Simulation summary

GeSiO4 (C2221), (110) slab, 10.0 Å thick film; HSE06@PBE; calculated energy gap: 5.68 eV
SrSi2 (P4132), (001) surface, 8.1 Å film; r2SCAN; calculated energy gap: 0.00 eV; vs experimental value: bulk SrSi2 (SrSi2 type, P4332): band gap = 0.04 eV (thermal gap from carrier density at 180-300 K, Hall carrier density)
cubic diamond (carbon); r2SCAN; calculated energy gap: 4.33 eV; vs experimental value: band gap = 5.47 eV (diamond II)
In2SbI (P63mc), two-dimensional structure, 3-layer-thick film; HSE06@PBE; calculated energy gap: 0.71 eV
GaAl4Sb5 (Imm2), (100) slab, 8.7 Å thick film; PBEsol; calculated energy gap: 0.64 eV; vs experimental value: Al0.8Ga0.2Sb (alloy, F-43m): band gap = 1.49 eV (300 K, cast ingot, p-type 8.6e17 to 2.8e18 cm-3, optical)
ZnSb2 (Pa-3); optB88-vdW; calculated energy gap: 0.00 eV
TiTaSi2 (P-6m2), (11-20) slab, 8.7 Å thick film; PBE; calculated energy gap: 0.00 eV
ZrMo2S6 (Cm); rev-vdW-DF2; calculated energy gap: 0.00 eV